Computed values

With transition-state theory on r²SCAN+rVV10 with RPBE's prefactor, we obtain for a single Ti adatom on Ni(100) (remark: this method missed its lab check on barriers; the prefactor is assumed, and may be tenfold off) a rate per path of the adatom exchange mechanism with a surface-layer atom at 25 °C of 4.4e-08 s⁻¹, a rate per path of the adatom exchange mechanism with a surface-layer atom at 100 °C of 0.00042 s⁻¹, a rate per path of the adatom exchange mechanism with a surface-layer atom at 250 °C of 15 s⁻¹ and a rate per path of the adatom exchange mechanism with a surface-layer atom at 400 °C of 4900 s⁻¹.

Calculations on a single W adatom on Cu(111) with Ge in a quarter of its top layer with transition-state theory on PBEsol (remark: not checked against measurements; the adatom is metastable, as it's lower once it enters or rearranges the surface; functionals disagree on its spin; the added element's arrangement is assumed; the prefactor is assumed, and may be tenfold off) yield a rate per path of the adatom exchange mechanism with a surface-layer atom at 25 °C of 2.6e+11 s⁻¹.

Calculations on a single Ir adatom on Ti(0001) under 3% of biaxial tension with transition-state theory on RPBE with PBEsol's prefactor (remark: not checked against measurements; the prefactor is assumed, and may be tenfold off) yield a rate per path of the adatom exchange mechanism with a surface-layer atom at 25 °C of 3.4e-10 s⁻¹, a rate per path of the adatom exchange mechanism with a surface-layer atom at 100 °C of 8.3e-06 s⁻¹ and a rate per path of the adatom exchange mechanism with a surface-layer atom at 250 °C of 0.84 s⁻¹.

Calculations on an adsorbed Ta monomer on compressively strained Au(111) (1.5%, biaxial) with transition-state theory on PBEsol (remark: not checked against measurements; the adatom is metastable, as it's lower once it enters or rearranges the surface; the prefactor is assumed, and may be tenfold off) yield a rate per path of the adatom exchange mechanism with a surface-layer atom at 25 °C of 1e+09 s⁻¹, a rate per path of the adatom exchange mechanism with a surface-layer atom at 100 °C of 7.3e+09 s⁻¹, a rate per path of the adatom exchange mechanism with a surface-layer atom at 250 °C of 7.6e+10 s⁻¹ and a rate per path of the adatom exchange mechanism with a surface-layer atom at 400 °C of 3e+11 s⁻¹.